Computed values

According to r²SCAN, an extra Mo atom in amorphous TiSi (relaxed from the largest voids, mean over sites) (remark: this method missed its lab check; a learned potential made the glass; other atoms move most in some hops; some hops end in hardly any well; single hops understate the barrier to diffusion) has a min Em (single hop) of 1.60 eV and a formation energy of the saddle-point configuration of the lowest-barrier hop, with μ_Mo = E(bulk Mo) of 1.63 eV.

At the RPBE on r2SCAN geometries level, an additional zinc atom in the amorphous WN matrix (seeded in the largest open-volume sites and relaxed, site-averaged) (remark: the same calculation in r2SCAN missed its lab check; a learned potential made the glass; the glass settled further at some sites; other atoms move most in some hops; some hops don't start from their lowest state; single hops understate the barrier to diffusion) shows a min Em (single hop) of 1.16 eV and a formation energy of the saddle-point configuration of the lowest-barrier hop, with μ_Zn = E(bulk Zn) of 2.42 eV.

According to r²SCAN, an extra Rh atom in amorphous Ta39Al14N47 (relaxed from the largest voids, mean over sites) (remark: this method missed its lab check; a learned potential made the glass; a lower path may be missing; single hops understate the barrier to diffusion) has a min Em (single hop) of 1.42 eV and a formation energy of the saddle-point configuration of the lowest-barrier hop, with μ_Rh = E(bulk Rh) of 2.11 eV.

According to PBEsol on r2SCAN geometries, an additional ruthenium atom in the amorphous Ti42Si8N50 matrix (seeded in the largest open-volume sites and relaxed, site-averaged) (remark: the same calculation in r2SCAN missed its lab check; a learned potential made the glass; some hops end in hardly any well; single hops understate the barrier to diffusion) has a min Em (single hop) of 0.98 eV and a formation energy of the saddle-point configuration of the lowest-barrier hop, with μ_Ru = E(bulk Ru) of 1.45 eV.

At the RPBE on r2SCAN geometries level, an additional titanium atom in the amorphous MoN matrix (seeded in the largest open-volume sites and relaxed, site-averaged) (remark: the same calculation in r2SCAN missed its lab check; a learned potential made the glass; single hops understate the barrier to diffusion) shows a min Em (single hop) of 1.33 eV and a formation energy of the saddle-point configuration of the lowest-barrier hop, with μ_Ti = E(bulk Ti) of -0.44 eV.

At the RPBE on r2SCAN geometries level, an additional tungsten atom in the amorphous Ru50Zr50 matrix (seeded in the largest open-volume sites and relaxed, site-averaged) (remark: the same calculation in r2SCAN missed its lab check; a learned potential made the glass; other atoms move most in some hops; single hops understate the barrier to diffusion) shows a min Em (single hop) of 0.93 eV.

At the RPBE on r2SCAN geometries level, an additional lithium atom in the amorphous Ta50Si20N30 matrix (seeded in the largest open-volume sites and relaxed, site-averaged) (remark: the same calculation in r2SCAN missed its lab check; a learned potential made the glass; single hops understate the barrier to diffusion) shows a min Em (single hop) of 1.06 eV and a formation energy of the saddle-point configuration of the lowest-barrier hop, with μ_Li = E(bulk Li) of 1.09 eV.

According to PBEsol on r2SCAN geometries, an additional gold atom in the amorphous Ta50N32O18 matrix (seeded in the largest open-volume sites and relaxed, site-averaged) (remark: the same calculation in r2SCAN missed its lab check; a learned potential made the glass; single hops understate the barrier to diffusion) has a min Em (single hop) of 2.47 eV and a formation energy of the saddle-point configuration of the lowest-barrier hop, with μ_Au = E(bulk Au) of 3.20 eV.

According to RPBE on r2SCAN geometries, an extra Rh atom in amorphous Ni50Zr50 (relaxed from the largest voids, mean over sites) (remark: the same calculation in r2SCAN missed its lab check; a learned potential made the glass; single hops understate the barrier to diffusion) has a min Em (single hop) of 0.79 eV.

At the r²SCAN level, an additional copper atom in the amorphous Ta36Si14N50 matrix (seeded in the largest open-volume sites and relaxed, site-averaged) (remark: this method missed its lab check; a learned potential made the glass; other atoms move most in some hops; some hops end in hardly any well; the glass settled further at some sites; single hops understate the barrier to diffusion) shows a min Em (single hop) of 1.03 eV and a formation energy of the saddle-point configuration of the lowest-barrier hop, with μ_Cu = E(bulk Cu) of 1.76 eV.

According to r²SCAN, an additional titanium atom in the amorphous Ta75Si25 matrix (seeded in the largest open-volume sites and relaxed, site-averaged) (remark: this method missed its lab check; a learned potential made the glass; single hops understate the barrier to diffusion) has a min Em (single hop) of 1.21 eV and a formation energy of the saddle-point configuration of the lowest-barrier hop, with μ_Ti = E(bulk Ti) of 2.28 eV.

At the RPBE on r2SCAN geometries level, an additional gallium atom in the amorphous Ta36Si14N50 matrix (seeded in the largest open-volume sites and relaxed, site-averaged) (remark: the same calculation in r2SCAN missed its lab check; a learned potential made the glass; the glass settled further at some sites; single hops understate the barrier to diffusion) shows a min Em (single hop) of 1.42 eV and a formation energy of the saddle-point configuration of the lowest-barrier hop, with μ_Ga = E(bulk Ga) of 2.50 eV.

According to PBEsol on r2SCAN geometries, an additional ruthenium atom in the amorphous W2C matrix (seeded in the largest open-volume sites and relaxed, site-averaged) (remark: the same calculation in r2SCAN missed its lab check; a learned potential made the glass; the glass settled further at some sites; single hops understate the barrier to diffusion) has a min Em (single hop) of 2.02 eV and a formation energy of the saddle-point configuration of the lowest-barrier hop, with μ_Ru = E(bulk Ru) of 2.50 eV.

According to RPBE on r2SCAN geometries, an additional molybdenum atom in the amorphous Pd80Si20 matrix (seeded in the largest open-volume sites and relaxed, site-averaged) (remark: the same calculation in r2SCAN missed its lab check; a learned potential made the glass; the electronic state varies in some hops; single hops understate the barrier to diffusion) has a min Em (single hop) of 0.92 eV.

According to PBEsol on r2SCAN geometries, an extra Ti atom in amorphous Ti35Al15N50 (relaxed from the largest voids, mean over sites) (remark: the same calculation in r2SCAN missed its lab check; a learned potential made the glass; the glass settled further at some sites; some hops end in hardly any well; some hops don't start from their lowest state; single hops understate the barrier to diffusion) has a min Em (single hop) of 1.99 eV and a formation energy of the saddle-point configuration of the lowest-barrier hop, with μ_Ti = E(bulk Ti) of 0.35 eV.

At the PBEsol on r2SCAN geometries level, an additional iridium atom in the amorphous Ni50Zr50 matrix (seeded in the largest open-volume sites and relaxed, site-averaged) (remark: the same calculation in r2SCAN missed its lab check; a learned potential made the glass; single hops understate the barrier to diffusion) shows a min Em (single hop) of 0.97 eV.

According to r²SCAN, an additional bismuth atom in the amorphous WN matrix (seeded in the largest open-volume sites and relaxed, site-averaged) (remark: this method missed its lab check; a learned potential made the glass; some hops end in hardly any well; other atoms move most in some hops; the glass settled further at some sites; single hops understate the barrier to diffusion) has a min Em (single hop) of 2.65 eV and a formation energy of the saddle-point configuration of the lowest-barrier hop, with μ_Bi = E(bulk Bi) of 4.82 eV.

According to RPBE on r2SCAN geometries, an additional aluminum atom in the amorphous Ru72B28 matrix (seeded in the largest open-volume sites and relaxed, site-averaged) (remark: the same calculation in r2SCAN missed its lab check; a learned potential made the glass; other atoms move most in some hops; single hops understate the barrier to diffusion) has a min Em (single hop) of 1.88 eV.

According to RPBE on r2SCAN geometries, an extra La atom in amorphous Ta4N5 (relaxed from the largest voids, mean over sites) (remark: the same calculation in r2SCAN missed its lab check; a learned potential made the glass; other atoms move most in some hops; the glass settled further at some sites; single hops understate the barrier to diffusion) has a min Em (single hop) of 1.96 eV and a formation energy of the saddle-point configuration of the lowest-barrier hop, with μ_La = E(bulk La) of 1.24 eV.

At the RPBE on r2SCAN geometries level, an additional iridium atom in the amorphous Ti38B25N37 matrix (seeded in the largest open-volume sites and relaxed, site-averaged) (remark: the same calculation in r2SCAN missed its lab check; a learned potential made the glass; other atoms move most in some hops; the glass settled further at some sites; single hops understate the barrier to diffusion) shows a min Em (single hop) of 1.82 eV and a formation energy of the saddle-point configuration of the lowest-barrier hop, with μ_Ir = E(bulk Ir) of 1.81 eV.

At the r²SCAN level, an additional rhodium atom in the amorphous Zr41Si11N48 matrix (seeded in the largest open-volume sites and relaxed, site-averaged) (remark: this method missed its lab check; a learned potential made the glass; single hops understate the barrier to diffusion) shows a min Em (single hop) of 1.06 eV and a formation energy of the saddle-point configuration of the lowest-barrier hop, with μ_Rh = E(bulk Rh) of 0.84 eV.

According to PBEsol on r2SCAN geometries, an additional tungsten atom in the amorphous Ta40W35Si25 matrix (seeded in the largest open-volume sites and relaxed, site-averaged) (remark: the same calculation in r2SCAN missed its lab check; a learned potential made the glass; some hops end in hardly any well; other atoms move most in some hops; the glass settled further at some sites; single hops understate the barrier to diffusion) has a min Em (single hop) of 1.23 eV and a formation energy of the saddle-point configuration of the lowest-barrier hop, with μ_W = E(bulk W) of 2.60 eV.

According to RPBE on r2SCAN geometries, an additional beryllium atom in the amorphous Ta36Si14N50 matrix (seeded in the largest open-volume sites and relaxed, site-averaged) (remark: the same calculation in r2SCAN missed its lab check; a learned potential made the glass; some hops end in hardly any well; the glass settled further at some sites; single hops understate the barrier to diffusion) has a min Em (single hop) of 0.83 eV and a formation energy of the saddle-point configuration of the lowest-barrier hop, with μ_Be = E(bulk Be) of 0.46 eV.

At the RPBE on r2SCAN geometries level, an extra Be atom in amorphous Ta2N (relaxed from the largest voids, mean over sites) (remark: the same calculation in r2SCAN missed its lab check; a learned potential made the glass; the glass settled further at some sites; single hops understate the barrier to diffusion) shows a min Em (single hop) of 0.97 eV and a formation energy of the saddle-point configuration of the lowest-barrier hop, with μ_Be = E(bulk Be) of 0.79 eV.

At the r²SCAN level, an extra Si atom in amorphous Ta50Si20N30 (relaxed from the largest voids, mean over sites) (remark: this method missed its lab check; a learned potential made the glass; the glass settled further at some sites; single hops understate the barrier to diffusion) shows a min Em (single hop) of 1.37 eV and a formation energy of the saddle-point configuration of the lowest-barrier hop, with μ_Si = E(bulk Si) of 2.06 eV.

At the RPBE on r2SCAN geometries level, an additional tungsten atom in the amorphous Hf41Si11N48 matrix (seeded in the largest open-volume sites and relaxed, site-averaged) (remark: the same calculation in r2SCAN missed its lab check; a learned potential made the glass; single hops understate the barrier to diffusion) shows a min Em (single hop) of 1.40 eV and a formation energy of the saddle-point configuration of the lowest-barrier hop, with μ_W = E(bulk W) of 3.43 eV.

According to PBEsol on r2SCAN geometries, an extra Ta atom in amorphous WN (relaxed from the largest voids, mean over sites) (remark: the same calculation in r2SCAN missed its lab check; a learned potential made the glass; other atoms move most in some hops; single hops understate the barrier to diffusion) has a min Em (single hop) of 1.49 eV and a formation energy of the saddle-point configuration of the lowest-barrier hop, with μ_Ta = E(bulk Ta) of -0.05 eV.

At the r²SCAN level, an additional sodium atom in the amorphous Ti37Al27C36 matrix (seeded in the largest open-volume sites and relaxed, site-averaged) (remark: this method missed its lab check; a learned potential made the glass; the glass settled further at some sites; other atoms move most in some hops; single hops understate the barrier to diffusion) shows a min Em (single hop) of 1.06 eV and a formation energy of the saddle-point configuration of the lowest-barrier hop, with μ_Na = E(bulk Na) of 2.90 eV.

At the r²SCAN level, an additional rhenium atom in the amorphous TiN matrix (seeded in the largest open-volume sites and relaxed, site-averaged) (remark: this method missed its lab check; a learned potential made the glass; the glass settled further at some sites; some hops don't start from their lowest state; single hops understate the barrier to diffusion) shows a min Em (single hop) of 2.37 eV and a formation energy of the saddle-point configuration of the lowest-barrier hop, with μ_Re = E(bulk Re) of 3.91 eV.

According to RPBE on r2SCAN geometries, an additional iridium atom in the amorphous W4N matrix (seeded in the largest open-volume sites and relaxed, site-averaged) (remark: the same calculation in r2SCAN missed its lab check; a learned potential made the glass; single hops understate the barrier to diffusion) has a min Em (single hop) of 1.83 eV and a formation energy of the saddle-point configuration of the lowest-barrier hop, with μ_Ir = E(bulk Ir) of 1.90 eV.

According to r²SCAN, an additional copper atom in the amorphous Ru50Zr50 matrix (seeded in the largest open-volume sites and relaxed, site-averaged) (remark: this method missed its lab check; a learned potential made the glass; single hops understate the barrier to diffusion) has a min Em (single hop) of 0.64 eV.

At the PBEsol on r2SCAN geometries level, an additional molybdenum atom in the amorphous Ta4N5 matrix (seeded in the largest open-volume sites and relaxed, site-averaged) (remark: the same calculation in r2SCAN missed its lab check; a learned potential made the glass; the glass settled further at some sites; single hops understate the barrier to diffusion) shows a min Em (single hop) of 1.55 eV and a formation energy of the saddle-point configuration of the lowest-barrier hop, with μ_Mo = E(bulk Mo) of 2.19 eV.